Calculations on neutral antisite Au on the Sb sublattice (site 3 of 3) in AuRh3La2Sb4 (P-4m2) (relative to the pure elements, supercell of 30 atoms) with r2SCAN+SOC (remark: doubtful: it includes the strain energy of another functional's geometry) yield a formation energy of 1.51 eV. Calculations on neutral antisite S on the Se sublattice (site 1 of 3) in Sc4SSe5 (C2/m) (relative to the pure elements, supercell of 30 atoms) with MS0 (remark: doubtful: it includes the strain energy of another functional's geometry) yield a formation energy of -0.43 eV. With HSE, we obtain for a neutral La vacancy (14-fold site) in La5Al2Sn (I4/mcm) (32-atom cell, from the pure elements) (remark: doubtful: it includes the strain energy of another functional's geometry) a formation energy of 1.95 eV. With r2SCAN+SOC, we obtain for a neutral C interstitial in Hf2Pd9Bi (P4/mmm) (24-atom cell, from the pure elements) (remark: doubtful: it includes the strain energy of another functional's geometry) a formation energy of 2.73 eV. Calculations on neutral antisite Ti on the Sr sublattice (site 2 of 2) in TiTa2Sr3O9 (P-3m1) (relative to the pure elements, supercell of 45 atoms) with r²SCAN yield a formation energy of 4.00 eV. With MACE-MPA-0 (machine-learned potential), we obtain for neutral antisite Ti on the Ca sublattice in TiCa2O4 (Fddd) (relative to the pure elements, supercell of 28 atoms) a formation energy of 2.05 eV. Calculations on a neutral Bi-on-Te antisite in La4BiAs2Te (P2/m) (32-atom cell, from the pure elements) with LDA (remark: doubtful: it includes the strain energy of another functional's geometry) yield a formation energy of 1.25 eV. Calculations on a neutral vacant As site in InB3P2As2 (Amm2) (relative to the pure elements, supercell of 72 atoms) with GAM (remark: doubtful: it includes the strain energy of another functional's geometry) yield a formation energy of -1.03 eV. Calculations on the neutral H interstitial in Sc2PAs (P4/mmm) (relative to the pure elements, supercell of 32 atoms) with r²SCAN yield a formation energy of 0.78 eV. With MACE-MPA-0 (machine-learned potential), we obtain for neutral antisite W on the Al sublattice (site 2 of 5) in Al10MoW (P312) (relative to the pure elements, supercell of 36 atoms) a formation energy of 0.30 eV. Calculations on a neutral vacant Nb site in NbTi2Ge2 (P4/mbm) (relative to the pure elements, supercell of 40 atoms) with r²SCAN yield a formation energy of 3.01 eV. Calculations on a neutral vacant Al site (13-fold site) in Al16Ru7Ti6 (Fm-3m) (relative to the pure elements, supercell of 29 atoms) with LDA (remark: doubtful: it includes the strain energy of another functional's geometry) yield a formation energy of 2.64 eV. Calculations on neutral antisite Se on the Au sublattice in AuK3Se2 (R-3c) (relative to the pure elements, supercell of 24 atoms) with r²SCAN yield a formation energy of 0.96 eV. Calculations on a neutral vacant Cu site (10-fold site) in cuprous telluride (Cmcm) (36-atom supercell, Te-rich conditions) with r2SCAN+D3(BJ) yield a formation energy of 0.44 eV. With GGA-PBEsol, we obtain for a neutral vacant Si site (site 1 of 5) in SnSi3 (P-4m2) (24-atom supercell, Sn-rich conditions) a formation energy of 2.08 eV. With HSE, we obtain for a neutral Se-on-S antisite (site 2 of 5) in Cd2Zn6S5Se3 (P3m1) (48-atom cell, from the pure elements) a formation energy of 0.14 eV. With GGA-PBEsol, we obtain for neutral antisite Sb on the S sublattice in Ba4SbS2 (P2_1/m) (relative to the pure elements, supercell of 28 atoms) a formation energy of 2.01 eV. With HSE, we obtain for a neutral vacant Cl site in In4ClI3 (Cmmm) (relative to the pure elements, supercell of 32 atoms) (remark: doubtful: it includes the strain energy of another functional's geometry) a formation energy of 3.07 eV. Calculations on neutral antisite Zr on the Ti sublattice (site 2 of 2) in TiZrHfN3 (P2/m) (relative to the pure elements, supercell of 24 atoms) with GGA-PBEsol yield a formation energy of -0.03 eV. With r²SCAN, we obtain for a neutral Sb vacancy (next to 1 B) in In4BSb5 (Cm) (30-atom cell, from the pure elements) a formation energy of 2.16 eV. With LDA, we obtain for a neutral C-on-N antisite (site 1 of 5) in Ti5NbCN5 (P3m1) (48-atom cell, from the pure elements) (remark: doubtful: it includes the strain energy of another functional's geometry) a formation energy of 2.37 eV. Calculations on neutral antisite Ge on the Pt sublattice in PtIrGe (F-43m) (relative to the pure elements, supercell of 24 atoms) with LDA (remark: doubtful) yield a formation energy of 1.61 eV. With r²SCAN, we obtain for the neutral N interstitial in AlNi8 (I4/mmm) (27-atom supercell, Ni-rich conditions) a formation energy of 1.09 eV. With r2SCAN+D3(BJ)+SOC, we obtain for a neutral vacant Bi site in Sr2ZnAsBi (Cmc2_1) (relative to the pure elements, supercell of 30 atoms) (remark: doubtful: it includes the strain energy of another functional's geometry) a formation energy of 3.03 eV. Calculations on a neutral As vacancy (next to 2 Ga and 2 In) in In3GaAl2As6 (Cm) (36-atom cell, from the pure elements) with HSE (remark: doubtful: it includes the strain energy of another functional's geometry) yield a formation energy of 3.29 eV. With vdW-DF3-opt2, we obtain for neutral antisite Zn on the Se sublattice (site 1 of 2) in ZnCd5S4Se2 (P3m1) (relative to the pure elements, supercell of 36 atoms) (remark: doubtful: it includes the strain energy of another functional's geometry) a formation energy of 2.97 eV. Calculations on neutral antisite Cr on the Ir sublattice in Al2IrCr (Fm-3m) (relative to the pure elements, supercell of 32 atoms) with SevenNet-l3i5 (machine-learned potential) yield a formation energy of 2.49 eV. With GAM, we obtain for a neutral vacant Cd site (site 2 of 3) in HgCd7S2Se6 (P3m1) (relative to the pure elements, supercell of 32 atoms) (remark: doubtful: it includes the strain energy of another functional's geometry) a formation energy of 2.87 eV. With r2SCAN+SOC, we obtain for a neutral vacant Si site (next to 4 Si, 2 Ti and 2 Zr) in Cu2TiZrSi4 (P4mm) (relative to the pure elements, supercell of 32 atoms) (remark: doubtful: it includes the strain energy of another functional's geometry) a formation energy of 2.08 eV. With r²SCAN, we obtain for a neutral Te vacancy (next to 1 Ca, 2 Pb and 3 Sr) in Sr2CaPbTe4 (P2/m) (32-atom cell, from the pure elements) a formation energy of 3.54 eV. With r2SCAN+SOC, we obtain for neutral antisite Ga on the La sublattice (6-fold site) in SnGa2La5 (I4/mcm) (relative to the pure elements, supercell of 32 atoms) (remark: doubtful: it includes the strain energy of another functional's geometry) a formation energy of 0.08 eV. With PET-MAD-S 1.6 (machine-learned potential), we obtain for a neutral vacant Se site (site 2 of 3) in a sheet of Ga2In2Se3Te (relative to the pure elements, supercell of 32 atoms) a formation energy of 2.34 eV.